At the r²SCAN level, Nd substituting for La (NdLa) in rhombohedral perovskite lanthanum gallate (1 in 6) shows a substitution energy E$_{sub}$ of 0.29 eV.
According to r²SCAN+SOC, Ge substituting for Sb in Al6P5Sb (C2) (1 in 4) (remark: doubtful: it includes the strain energy of another functional's geometry) has a substitution energy E$_{sub}$ of 1.26 eV.
At the PBEsol level, Ge substituting for Ga (GeGa) (5-fold site) in LaZnGa$_{3}$ (I4mm, No. 107) (1 in 15) shows a substitution energy E$_{sub}$ of 0.28 eV.
At the r²SCAN+rVV10+SOC level, Zn substituting for Ag (ZnAg) in Pt$_{2}$AgB (P2$_{1}$/m, No. 11) (1 in 8) (remark: doubtful: it includes the strain energy of another functional's geometry) shows a substitution energy E$_{sub}$ of -0.53 eV.
According to r²SCAN+D3(BJ), Te substituting for Se (TeSe) in GaPSe$_{4}$ (P$\bar{4}$2c, No. 112) (1 in 32) has a substitution energy E$_{sub}$ of 0.50 eV.
At the PBEsol level, P substituting for C (PC) (next to 3 Nb and 3 Zr) in ZrNb$_{3}$Al$_{2}$C$_{2}$ (P3m1, No. 156) (1 in 8) shows a substitution energy E$_{sub}$ of 1.12 eV.
At the AM05 level, Pb substituting for Al (PbAl) (site 1 of 2) in InAl$_{2}$As$_{3}$ (Cc, No. 9) (1 in 12) (remark: doubtful: it includes the strain energy of another functional's geometry) shows a substitution energy E$_{sub}$ of 1.68 eV.
According to LDA, Au substituting for Hf (AuHf) in tetragonal perovskite strontium hafnate (1 in 8) (remark: doubtful: it includes the strain energy of another functional's geometry) has a substitution energy E$_{sub}$ of 11.85 eV.
At the PET-OMat-S (machine-learned potential) level, Pb substituting for In (PbIn) (site 2 of 3) in Ni$_{6}$AuIn$_{4}$Bi (P$\bar{6}$m2, No. 187) (1 in 12) shows a substitution energy E$_{sub}$ of 0.48 eV.
At the PBEsol level, Bi substituting for Cu in CuO (P42/mmc) (1 in 16) shows a substitution energy E$_{sub}$ of 0.23 eV.
According to LDA, Hg substituting for In (HgIn) in Zr$_{5}$InPb$_{3}$ (P6$_{3}$/mcm, No. 193) (1 in 4) (remark: doubtful: it includes the strain energy of another functional's geometry) has a substitution energy E$_{sub}$ of -0.05 eV.
According to r²SCAN+D3(BJ), P substituting for S (site 2 of 4) in In3Ga5Se4S4 (P1) (1 in 8) has a substitution energy E$_{sub}$ of 1.90 eV.
At the PBEsol level, Se substituting for As (SeAs) (site 1 of 2) in In$_{8}$N$_{3}$As$_{5}$ (I$\bar{4}$m2, No. 119) (1 in 10) shows a substitution energy E$_{sub}$ of -0.99 eV.
According to r²SCAN+SOC, In substituting for Zn (InZn) (9-fold site) in LaRh$_{2}$Zn$_{5}$ (Immm, No. 71) (1 in 20) (remark: doubtful: it includes the strain energy of another functional's geometry) has a substitution energy E$_{sub}$ of -0.08 eV.
At the SevenNet-0 (machine-learned potential) level, Ni substituting for Ag (NiAg) in Pt$_{6}$AgIn (P4/mmm, No. 123) (1 in 4) shows a substitution energy E$_{sub}$ of -0.27 eV.
At the N12 level, Ni substituting for Pd (NiPd) in Ca$_{3}$PdAg$_{2}$ (P4/mmm, No. 123) (1 in 4) shows a substitution energy E$_{sub}$ of 1.33 eV.
According to PET-OMat-S (machine-learned potential), Sr substituting for Np (SrNp) in NpSi$_{3}$ (P4/mmm, No. 123) (1 in 8) has a substitution energy E$_{sub}$ of 2.15 eV.
According to PBEsol, As substituting for S (AsS) in Ti$_{4}$C$_{2}$SSe (P$\bar{6}$m2, No. 187) (1 in 4) has a substitution energy E$_{sub}$ of 1.76 eV.
According to rVV10, N substituting for S (NS) (site 2 of 3) in Ta$_{2}$PdS$_{6}$ (C2/m, No. 12) (1 in 18) has a substitution energy E$_{sub}$ of 2.00 eV.
According to HSE06, vanadium substituting for W in CaWO$_{4}$ (calcium tungsten oxide) (C2/c, No. 15) (1 in 4) (remark: doubtful: it includes the strain energy of another functional's geometry) has a substitution energy E$_{sub}$ of 2.00 eV.
According to SOGGA, O substituting for P (next to 3 Al and 1 In) in InAl3P2As2 (Cm) (1 in 8) (remark: doubtful: it includes the strain energy of another functional's geometry) has a substitution energy E$_{sub}$ of -1.82 eV.
According to MACE-MPA-0 (machine-learned potential), Mn substituting for Ru (MnRu) in Ta$_{3}$Ru (Pm$\bar{3}$n, No. 223) (1 in 8) has a substitution energy E$_{sub}$ of 0.62 eV.
At the LDA level, Hf substituting for Zn (HfZn) in Cu$_{2}$ZnGeTe$_{4}$ (I$\bar{4}$2m, No. 121) (1 in 4) (remark: doubtful: it includes the strain energy of another functional's geometry) shows a substitution energy E$_{sub}$ of 0.50 eV.
At the r²SCAN level, Mo substituting for W (MoW) (site 2 of 3) in TaW$_{3}$N$_{4}$ (Pmm2, No. 25) (1 in 12) shows a substitution energy E$_{sub}$ of -0.61 eV.